Formula & Case & Functional & Remark & +1/0 CTL referenced to the 4H-SiC VBM [eV] & 0/-1 CTL referenced to the 4H-SiC VBM [eV] \\
\hline
a Si vacancy near the interface of SiO2 on 4H-SiC(1-100) & 5.6 Å into the 4H-SiC from interface 2, at a site bonded to 4 C & TASK & one site in one model; a metastable level in HSE06; the defect moves or rebonds away from this site; the same calculation in HSE06 missed its lab check & 1.87 & 0.89 \\